First-principles data

Zr-Nb-W compound ZrNbW4 (space group No. 216), substitutional Sc on the Zr site, on 1 of 4 sublattice sites by DFT-PBEsol => substitution energy 0.1 eV
Ta-V-Rh compound Ta4V3Rh (space group No. 123), substitutional W on the Ta site, on 1 of 16 sublattice sites by r2SCAN+SOC (remark: doubtful: it includes the strain energy of another functional's geometry) => substitution energy 0.2 eV
sodium thallium arsenide (Na2TlAs) (space group No. 11), substitutional Li on the Na site (next to 4 As, 5 Na and 3 Tl), on 1 of 24 sublattice sites by DFT-PBEsol => substitution energy -0.2 eV
Zr5Sn3Si (space group P63/mcm), As substituting for Si, 1 in 4 by DFT-r2SCAN => substitution energy -0.8 eV
Sc6PtSn2 (space group P31m), Cd substituting for Sn, 1 in 12 by r2SCAN+SOC (remark: doubtful: it includes the strain energy of another functional's geometry) => substitution energy 1.3 eV
Sr4PBiO (space group No. 107), substitutional Sb on the Bi site, on 1 of 5 sublattice sites by PET-OMat-S (machine-learned potential) => substitution energy -0.4 eV
Sc2SbTe (space group No. 123), substitutional P on the Te site, on 1 of 8 sublattice sites by vdW-DF3-opt2 (remark: doubtful: it includes the strain energy of another functional's geometry) => substitution energy -0.9 eV
La3NOS2 (space group No. 12), substitutional Br on the S site (6-fold site), on 1 of 8 sublattice sites by DFT-r2SCAN => substitution energy 1.0 eV
GdB4 (gadolinium tetraboride) (space group No. 127), substitutional N on the B site (site 3 of 3), on 1 of 32 sublattice sites by DFT-HSE06 (remark: doubtful: it includes the strain energy of another functional's geometry) => substitution energy 2.7 eV
strontium silver gallium germanide (Sr2AgGa4Ge3) (space group No. 21), substitutional In on the Ga site (site 2 of 3), on 1 of 12 sublattice sites by optB88-vdW (remark: doubtful: it includes the strain energy of another functional's geometry) => substitution energy 0.4 eV
Pd-Sn compound Pd5Sn (space group No. 12), substitutional In on the Pd site (site 3 of 3), on 1 of 30 sublattice sites by SOGGA => substitution energy -0.5 eV
Pd13Te3 (space group Fd-3m), Cl substituting for Te (site 2 of 2), 1 in 6 by BEEF-vdW (remark: doubtful: it includes the strain energy of another functional's geometry) => substitution energy 1.6 eV
hafnium zirconium nitride (Hf3ZrN2) (space group No. 164), substitutional F on the N site (next to 6 Hf), on 1 of 12 sublattice sites by WC (remark: doubtful: it includes the strain energy of another functional's geometry) => substitution energy 0.9 eV
La-Al-Sn compound La9AlSn2 (space group No. 123), substitutional Sb on the Sn site, on 1 of 4 sublattice sites by r2SCAN+SOC => substitution energy -0.6 eV
francium thallium fluoride (Fr4TlF5) (space group No. 79), substitutional Cl on the F site (5-fold site), on 1 of 15 sublattice sites by DFT-PBEsol => substitution energy 1.7 eV
SrVCoP2 (space group I-4m2), Ni substituting for Co, 1 in 5 by MACE-MPA-0 (machine-learned potential) => substitution energy -0.1 eV
Li2CdSiO4 (space group No. 31), substitutional Sb on the Si site, on 1 of 4 sublattice sites by DFT-HSE06 (remark: doubtful: it includes the strain energy of another functional's geometry) => substitution energy 7.2 eV
WSTe, substitutional As on the Te site in a sheet, on 1 of 12 sublattice sites by DFT-PBEsol => substitution energy 0.8 eV
Sn2GeSi11 (space group No. 8), substitutional Pb on the Sn site (site 1 of 2), on 1 of 6 sublattice sites by DFT-HSE06 (remark: doubtful: it includes the strain energy of another functional's geometry) => substitution energy 0.8 eV
Hf3Ge2 (space group P4/mbm), Li substituting for Hf (4-fold site), 1 in 18 by DFT-PBEsol => substitution energy 1.2 eV
Mg2Cd3S3Te2 (space group No. 8), substitutional Bi on the S site (site 2 of 3), on 1 of 9 sublattice sites by DFT-r2SCAN => substitution energy 2.8 eV
Ba-Au compound Ba2Au (space group No. 164), substitutional Cd on the Au site, on 1 of 9 sublattice sites by DFT-PBEsol => substitution energy 1.4 eV
silver manganese titanium sulfide (AgMnTiS4) (space group No. 74), substitutional Cu on the Ag site, on 1 of 4 sublattice sites by DFT (LDA) (remark: doubtful: it includes the strain energy of another functional's geometry) => substitution energy -0.6 eV
geikielite (MgTiO3) (space group R-3), Te substituting for Mg, 1 in 8 by DFT-HSE06 (remark: doubtful: it includes the strain energy of another functional's geometry) => substitution energy 9.1 eV
yttrium platinum silicide (YPtSi) (space group No. 62), substitutional Hf on the Y site, on 1 of 8 sublattice sites by DFT-HSE06 => substitution energy 0.6 eV
Ti2NAs (space group No. 194), substitutional Pb on the Ti site, on 1 of 16 sublattice sites by vdW-DF-cx (remark: doubtful: it includes the strain energy of another functional's geometry) => substitution energy 6.9 eV
Zn4Se3Te (space group No. 25), substitutional Cl on the Te site, on 1 of 4 sublattice sites by r2SCAN+D3(BJ) => substitution energy 0.4 eV
La2W3O12 (space group C2/c), Ru substituting for W (4-fold site), 1 in 6 by AM05 (remark: doubtful: it includes the strain energy of another functional's geometry) => substitution energy 6.1 eV
Nb3MoRu (space group C2/c), V substituting for Mo, 1 in 6 by PET-OMat-S (machine-learned potential) => substitution energy 0.1 eV
Cs-Li-Tl-Bi compound CsLiTlBi (space group No. 160), substitutional Ge on the Bi site, on 1 of 8 sublattice sites by DFT-PBEsol => substitution energy 1.1 eV
Mg2Zn3Se2Te3 (space group No. 8), substitutional Cu on the Zn site (site 1 of 3), on 1 of 9 sublattice sites by MACE-MPA-0 (machine-learned potential) => substitution energy 1.0 eV
vanadium phosphide (V5P3) (space group No. 193), substitutional C on the P site, on 1 of 12 sublattice sites by MACE-MPA-0 (machine-learned potential) => substitution energy 2.3 eV